When thermal ALD of copper on Cu(111) from Cu(acac)(P(CH$_3$)$_3$) then N$_2$O (doses: 10 Pa for 2 s then 100 Pa for 10 s, with 5 s purges, acac: acetylacetonate) is calculated with a mean-field microkinetic model on optB88-vdW//rev-vdW-DF2 (worse than guessing on published processes) (remark: this model missed its lab check; the model has no sink for the precursor's carbon, so any that stays limits growth; saturation is unsure, as dense layers rebuild the surface; unlimited, CVD-like growth from an endless supply of gas, with solid C favoured), the net areal density of Cu atoms added per cycle at 100 °C is 1800 atoms/nm², the net areal density of Cu atoms added per cycle at 200 °C is 66000 atoms/nm², the net areal density of Cu atoms added per cycle at 300 °C is 3100 atoms/nm² and the net areal density of Cu atoms added per cycle at 400 °C is 680 atoms/nm².